Simulation summary

r2SCAN meta-GGA predicts that LiBC4N4 [P-43m] has an enthalpy of formation of -0.03 eV atom⁻¹.
r2SCAN+rVV10 predicts that Ag16Zn8Sn7VTe8S24 [Cm] has a maximum on-site magnetic moment of 1.17 μB, a magnetization of 0.00 T and a ferromagnetic stabilization energy relative to the lowest competing magnetic order of -1 meV per magnetic atom.